Calculated properties

6 µm zinc-blende BN layer doped at 1×10¹⁶ cm⁻³ by VASP (mBJ) => breakdown voltage 2590 V, field at which electrons ionise 10⁴ times per cm 7.57 MV/cm, holes' ionisation threshold 7.50 eV
ThNCl (space group P4/nmm), (001) surface by r²SCAN+D4 => surface energy 0.36 J/m²
A15 Mo3Al (210) (space group Pm-3n) by r²SCAN => surface energy 3.05 J/m²
Si: silicon with 2 B and 1 N added, and 2 Si removed, in charge state −1, structure a050c0 by our DFT code (PBEsol) => energy from the start -1.90 eV
tetragonal platinum zinc silicide PtZnSi (space group P4/nmm) by r²SCAN => volume 16.4 Å³ per atom
Sc2Hf4Si3 (space group I4/mcm) by r²SCAN => largest atomic moment 0.13 μB, magnetisation 0.04 T, size of the spin polarisation at Fermi level 8 %, lead of parallel spins over the best other order 3 meV per magnetic atom
rhombohedral NaLa8H8S6 (0001) (space group R-3m) by r²SCAN => surface energy 0.52 J/m²
Li2PtF6 (space group P-31m) by r²SCAN => density 5.77 g/cm³, energy above competing phases 12 meV/atom, cohesive energy 3.91 eV/atom [experimental value: Li2PtF6 (Na2SnF6 type, P21/c): density = 5.33 g/cm³ (direct density measurement)]
PrIr4B4 (space group P42/n) by r²SCAN => density 13.52 g/cm³, energy above competing phases -31 meV/atom, states at Fermi level 0.26 per eV per atom
NaCl·H2O (space group Pmma) by r²SCAN+rVV10 => net moment 0.00 μB per atom
C: diamond with 1 S, 2 Si and 1 H added, and 3 C removed, in charge state −1, structure 3b77d4 by our DFT code (PBEsol) => energy from the start -7.01 eV
silicon pair defect in GaN by VASP (PBE+U) => level above the valence edge 1.107 eV, barrier to hole capture 0.576 eV, log10 of the hole capture coefficient -12.2 cm³/s, radiative electron capture coefficient 1.48 10⁻¹³ cm³/s